DFT results

When trigonal Ta3Co3Cu4 (space group P3m1) is calculated with optPBE-vdW, the magnetization M is 0.44 μB per atom.
We ran OFR2 on tetragonal Pd5Ni2Sb (space group I4/mmm) and found that its magnetization M is 0.19 μB per atom.
We ran DFT-LDA on NpSi2 (space group C2/c) (+1.5% biaxial strain in the (001) plane) and found that its magnetization M is 0.00 μB per atom.
When Co3CuInBi (space group P3m1) is calculated with N12, the magnetization M is 0.19 μB per atom.
We ran HSE06 hybrid DFT on cubic WMn4Al (space group F-43m) (remark: doubtful) and found that its magnetization M is 2.21 μB per atom.
When Co2GaGe (space group Fm-3m) (+0.75% uniaxial strain along [111]) is calculated with WC, the magnetization M is 0.29 μB per atom.
When Sr2Cr2O5 (space group Pmmm) (spins ferromagnetic) is calculated with DFT-LDA (remark: doubtful), the magnetization M is 0.50 μB per atom.
When trigonal Fe2Sn (space group P-3m1) (FM spin arrangement) is calculated with r2SCAN meta-GGA, the magnetization M is 1.54 μB per atom.
We ran HSE06 hybrid DFT on tetragonal MgMnSi (space group P4/nmm) (under uniaxial strain of -1.2% in the [001] direction) and found that its magnetization M is 1.08 μB per atom.
We ran DFT (PBEsol) on rhombohedral Mn2Pd4InSn (space group R-3m) (FM spin arrangement) and found that its magnetization M is 1.04 μB per atom.
When FeNiTi2O6 (space group R3) is calculated with SCAN+rVV10, the magnetization M is 0.60 μB per atom.
When tetragonal ZrMnPt2 (space group P4/mmm) (in the unit cell of ZrMnRh2) is calculated with r2SCAN meta-GGA, the magnetization M is 0.00 μB per atom.
When orthorhombic Fe2S2ClI (space group Pmm2) is calculated with r²SCAN+SOC, the magnetization M is 0.71 μB per atom.
We ran HSE06 hybrid DFT on orthorhombic MnCo4Al2Cd (space group Pmmm) (remark: doubtful: the cell isn't fully relaxed) and found that its magnetization M is 1.29 μB per atom.
When tetragonal Fe3CoMnNi (space group P4mm) is calculated with DFT (PBEsol), the magnetization M is 1.81 μB per atom.
When orthorhombic CoCu5Pd3 (space group Imm2) (under 5 GPa) is calculated with r2SCAN meta-GGA, the magnetization M is 0.27 μB per atom.